[ωB97M-V/C-PCM//B3LYP-D4] the aqueous cleavage of the Si-N bond of SiH2(NH2)-NHSiH3 (a cluster model of hydrogen-rich nitride or polysilazane) by HF2⁻, 3 further explicit waters, etchant at 1 mol/L, associative path (remark: this method missed its lab check): relative Gibbs energy of intermediate 3 (adduct, 25 °C, separated reactants = 0) = 3.4 kJ/mol, relative free energy of the product complex (PC) at 25 °C, with the sum of the isolated reactants set to zero = -36.3 kJ/mol
[HSE06-D3//r2SCAN+rVV10] clean anatase TiO₂(101) with adsorbed BH₃, 0.86 intact molecules per nm² (remark: not checked against measurements): adsorption energy relative to ½ B₂H₆ = -0.57 eV
[DFT (r2SCAN)] Pt (Fm-3m), F trapped at a vacancy, F next to 12 Pt (remark: run without spin, though r2SCAN would give the crystal moments): closest F-Pt contact = 2.76 Å, off-centre distance of fluorine from the closest ideal platinum site (vacated) = 0.00 Å
[PBE0-D3(BJ)//ωB97X-D3(BJ)] the gas-phase dissociative ionization e⁻ + Mo(NtBu)(NMe2)2 → Mo(NtBu)(NMe2) + NMe2⁺ + 2 e⁻ (remark: not checked against measurements; a ground state's spin is unsure; the ion is taken intact, though it has a lower isomer): 0 K thermochemical threshold energy = 11.55 eV
[r2SCAN+rVV10] F-terminated Si(100)-(2×1) (one F per dimer atom), etch step (*Si)CF3 → *SiF + CF2(g) (CF2 leaving; once the site has reacted with 2 F2; C in place of the reacting Si atom), lateral cell size: 1.18 nm² (remark: its k-points omit Γ, so the gap may be too wide): highest occupied orbital energy of the initial slab on the absolute vacuum scale = -6.85 eV, lowest unoccupied level of the slab relative to the vacuum level before reaction = -5.26 eV
[LAK + Boltzmann transport with a constant mean free path] Zr5CSb3 (P63/mcm), r2SCAN structure (remark: the same calculation in r2SCAN missed its lab check): single-band carrier concentration at 295 K from the absolute value of the mean RH = 0.752 ×10²² cm⁻³, Hall mobility μH at 295 K per nanometer of mean free path = 3.11 cm²/(V s)
[rev-vdW-DF2//PBE0-D3(BJ)] gas-phase reaction BH2OCH(CH2N(CH3)2)(CH3) → CH3N(CH3)CH2CHCH2 + BH2OH (remark: the same calculation in ωB97M-V missed its lab check on main-group barriers): enthalpy of activation at 298 K for a single step = 231.4 kJ/mol
[DD-PBE0 on HSE06 geometries] alpha-quartz SiO2 (P3221), As on Si's site next to N on O's site, charge -1, spin 1/2, about C1 symmetry, nucleus: O with 1 Si at 1.60 Å and 1 As at 1.95 Å, 1.95 Å from the atom with the most spin (remark: this charge is never the stable one): isotropic ¹⁷O hyperfine constant A_iso = -119 MHz, anisotropic ¹⁷O hyperfine coupling constant b (A∥ = a + 2b) = -41.0 MHz, spin density integrated over the atom's Voronoi cell = 0.236 electrons
[PBEsol + non-self-consistent spin-orbit coupling on rescaled r2SCAN geometries] RuAl (Pm-3m), free-standing 0.75 nm thick (100) film, 5 atomic layers, both faces Al-terminated: density of states at the Fermi level = 0.203 states/(eV atom)
[RPA+rSE@PBEsol//r2SCAN+rVV10] adsorbed PH₃ on a fluorinated α-Al₂O₃ (0001) surface carrying 15.3 bridging F atoms per nm², 0.73 intact molecules per nm² (remark: not checked against measurements): adsorption energy E_ads (negative = exothermic) = -0.13 eV
[DFT (PBEsol)] β-Si3N4(0001) with 6.0 NH2 and 6.0 NH per nm², band of the antisymmetric N-C stretch of CH3 bonded to N (mixed with the skeletal bend at Hf bonded to five N; rock of CH3 bonded to N; 2 modes per cell) at the reacting site after the step N-H* + Hf(NMe2)4 → N-Hf(NMe2)3* + HNMe2, 1.5 nm² cell (remark: the product may have lower forms): mean internuclear distance r of the bonds taking part in the stretch = 1.443 Å
[harmonic transition-state theory on r2SCAN+rVV10//rev-vdW-DF2] reaction step Ta(NH)I₃(ad) → Ta(HI)NI₂(ad) over ε-TaN(10-11) with nitrogen termination (remark: the same calculation in rev-vdW-DF2 missed its lab check on barriers; only an estimate, as no saddle converged; a reactant or product has no intact minimum): base-10 logarithm of the reverse reaction rate constant in s⁻¹ at 300 °C = 12.0